Q: What does DFT (PBEsol) give for HfIr2Cu [I4/mmm] (on the lattice of TaIr2Cu)?
A: The ab-plane ρ × λ is 9.024 10⁻¹⁶ Ω m² and the ρ × λ parallel to the c axis is 11.49 10⁻¹⁶ Ω m².

Task: estimate the DFT (PBEsol) result for TaTi3 [I4/mmm].
Answer: ab-plane ρ × λ 6.564 10⁻¹⁶ Ω m² and ρ × λ parallel to the c axis 5.414 10⁻¹⁶ Ω m²

Task: estimate the BEEF-vdW result for ZrIr2Ni [P4/mmm].
Answer: ab-plane ρ × λ 7.967 10⁻¹⁶ Ω m² and ρ × λ parallel to the c axis 11.24 10⁻¹⁶ Ω m²

Task: estimate the SOGGA result for Ru2Cu [I4/mmm] (on the lattice of Ru2Pt).
Answer: ab-plane ρ × λ 4.885 10⁻¹⁶ Ω m² and ρ × λ parallel to the c axis 9.871 10⁻¹⁶ Ω m²

Task: estimate the DFT (PBEsol) result for tetragonal BaGe₂LaRh₂ [P4mm].
Answer: ab-plane ρ × λ 25.93 10⁻¹⁶ Ω m², ρ × λ parallel to the c axis 45.50 10⁻¹⁶ Ω m², ν (Hill average) 0.227, aggregate compressional wave velocity V_P 3.369 km s⁻¹, isotropic aggregate V_S 2.002 km s⁻¹ and Θ_D (elastic) 232.3 K

Task: estimate the DFT (PBEsol) result for tetragonal Ir₂PdTi₃ [P4/mmm].
Answer: ab-plane ρ × λ 6.961 10⁻¹⁶ Ω m², ρ × λ parallel to the c axis 13.49 10⁻¹⁶ Ω m², ν (Hill average) 0.346, aggregate compressional wave velocity V_P 5.153 km s⁻¹, isotropic aggregate V_S 2.499 km s⁻¹ and Θ_D (elastic) 340.6 K

Task: estimate the DFT (PBEsol) result for trigonal AuCoIn₃ [P3m1].
Answer: ab-plane ρ × λ 15.93 10⁻¹⁶ Ω m², ρ × λ parallel to the c axis 31.31 10⁻¹⁶ Ω m², ν (Hill average) 0.323, aggregate compressional wave velocity V_P 3.934 km s⁻¹, isotropic aggregate V_S 2.011 km s⁻¹ and Θ_D (elastic) 250.4 K

Q: What does r2SCAN meta-GGA give for tetragonal AuInNi₂ [I4̄m2]?
A: The ab-plane ρ × λ is 13.14 10⁻¹⁶ Ω m² and the ρ × λ parallel to the c axis is 6.947 10⁻¹⁶ Ω m².

Task: estimate the DFT (PBEsol) result for tetragonal CHfN₂Zr₂ [I4mm].
Answer: ab-plane ρ × λ 8.616 10⁻¹⁶ Ω m², ρ × λ parallel to the c axis 17.61 10⁻¹⁶ Ω m², ν (Hill average) 0.220, aggregate compressional wave velocity V_P 7.371 km s⁻¹, isotropic aggregate V_S 4.415 km s⁻¹ and Θ_D (elastic) 635.7 K

Task: estimate the DFT (PBEsol) result for La3In2Ge [P-3m1].
Answer: ab-plane ρ × λ 28.53 10⁻¹⁶ Ω m², ρ × λ parallel to the c axis 27.11 10⁻¹⁶ Ω m², ν (Hill average) 0.360, aggregate compressional wave velocity V_P 3.364 km s⁻¹, isotropic aggregate V_S 1.574 km s⁻¹ and Θ_D (elastic) 174.0 K

Q: What does r2SCAN meta-GGA give for rhombohedral BaPd₂Sb [R3̄m]?
A: The ab-plane ρ × λ is 12.33 10⁻¹⁶ Ω m² and the ρ × λ parallel to the c axis is 471.3 10⁻¹⁶ Ω m².

Q: What does DFT (PBEsol) give for tetragonal AlSbTi [P4/nmm]?
A: The ab-plane ρ × λ is 9.546 10⁻¹⁶ Ω m², the ρ × λ parallel to the c axis is 16.43 10⁻¹⁶ Ω m², the ν (Hill average) is 0.293, the aggregate compressional wave velocity V_P is 5.272 km s⁻¹, the isotropic aggregate V_S is 2.851 km s⁻¹ and the Θ_D (elastic) is 355.3 K.